Calculated properties

With HSE06-D3(BJ)//r2SCAN+rVV10, we obtain for the reaction O-H* + SiMe3(NMe2) → O-SiMe3* + HNMe2 (first ligand exchange) on hydroxylated wurtzite ZnO(10-10), with 3.0 terminal OH, 3.0 bridging OH and 3.0 H2O per nm² (1.34 nm² cell) (remark: r2SCAN+rVV10 missed its lab check on barriers) an activation barrier (from the adsorbed state) of 0.70 eV, a transition-state energy (relative to the separated reactants) of -0.06 eV, a reverse barrier (from the adsorbed products) of 0.82 eV and an overall barrier (largest rise from any state to a later one, desorption included) of 0.70 eV.
With harmonic transition-state theory on optB88-vdW//rev-vdW-DF2, we obtain for the surface reaction SiH2OC(CH3)(CHC(CH3)(O))_ads → acac_ads + SiH2_ads on Mo(111) (acac: acetylacetonate) (remark: the same calculation in rev-vdW-DF2 missed its lab check on barriers; the barrier may be too low, as DFT didn't follow the whole path) a log10 of the forward rate constant in s⁻¹ (200 °C) of 8.5, a log10 of the forward rate constant in s⁻¹ (300 °C) of 9.3, a log10 of the forward rate constant in s⁻¹ (400 °C) of 9.9 and a log10 of the backward rate constant in s⁻¹ (300 °C, per site at unit coverages) of 4.8.
Calculations on one Rh atom on free-standing pristine monolayer 1H-MoSe2 with HSE06+rVV10 on r2SCAN+rVV10 geometries (remark: the same calculation in r2SCAN+rVV10 missed its lab check) yield a binding energy (at its deepest site, against the free atom, positive if bound) of 2.42 eV and an energy relative to the free atom (at the transition state for passing through) of -0.63 eV.
With B3LYP-D4/C-PCM with no outer waters, we obtain for aqueous [WO3(O2)]²⁻ (roughly trigonal bipyramidal, singlet, ligand bound by 2 O; ligand, in any protonation state: peroxide) a shortest bond length from W to the ligand's O of 1.991 Å, a longest bond length from W to the ligand's O of 2.038 Å, a shortest bond length from W to oxo of 1.777 Å and a longest bond length from W to oxo of 1.794 Å.
Calculations on a selenium-on-oxygen substitution in monoclinic hafnia (on the O site with 4 Hf neighbours at a mean 2.20 Å, net spin 0 μB at charge +4 and 1 μB at charge +3, in a metastable form at charge +3) with DFT-r2SCAN (remark: it has rearranged away from the named sites; one charge is never the lowest (negative U); such barriers missed their lab check, and real ones can be far lower) yield a Marcus capture barrier (electron capture at charge +4) of 0.12 eV.
Calculations on diffusion of the Zr_Rh-v_Rh complex in rhodium metal (path: the lowest for long-range travel) with DFT-PBEsol (remark: this method missed its lab check) yield a lowest principal value of the saddle's elastic dipole less the ground state's orientation average (positive if it expands the crystal) of -2.9 eV, a middle principal value of the saddle's elastic dipole less the ground state's orientation average (positive if it expands the crystal) of 3.8 eV and a highest principal value of the saddle's elastic dipole less the ground state's orientation average (positive if it expands the crystal) of 15.1 eV.
Calculations on t-phase Hf0.5Zr0.5O2 (space group P42/nmc) with 6.25 cation% Al and 6.25 cation% Ta (clamped to the polar phase's (001) plane at -2% biaxial strain, in its own lowest orientation, one quasi-random Hf14Zr14Al2Ta2O64 cell) with r2SCAN+rVV10 (remark: the tetragonal cell is distorted, and is tetragonal only on average) yield a mean Born effective charge of Al of 3.23 e, a mean Born effective charge of Hf of 5.21 e, a mean Born effective charge of Zr of 5.30 e, a mean Born effective charge of Ta of 6.11 e and a mean Born effective charge of O of -2.59 e.
Calculations on the gas-phase dissociative electron attachment e⁻ + W(O)Me2 → W(O)Me⁻ + CH3 with ωB97M-V//ωB97X-D3(BJ) (remark: not checked against measurements; a ground state's spin is unsure) yield a thermochemical threshold energy at 0 K of 1.92 eV.